DFT results

formula	space group	method	result
tetragonal AlCo₆Ti	P4/mmm	r²SCAN	nearest neighbours (Co–Al) 2.51 Å; nearest neighbours (Co–Co) 2.51 Å; nearest neighbours (Ti–Co) 2.55 Å
orthorhombic Al₅AgPtCa	Imm2	r²SCAN	nearest neighbours (Pt–Al) 2.43 Å; nearest neighbours (Ag–Al) 2.50 Å; nearest neighbours (Ca–Ag) 3.18 Å
rhombohedral AlNaSbH	R3̄m	r²SCAN	nearest neighbours (Al–H) 1.65 Å; nearest neighbours (Na–H) 2.58 Å; nearest neighbours (Al–Sb) 2.67 Å; nearest neighbours (Na–Sb) 3.32 Å
orthorhombic Zn₂HfSc₂	Cmcm	r²SCAN	nearest neighbours (Sc–Zn) 2.84 Å; nearest neighbours (Hf–Zn) 2.89 Å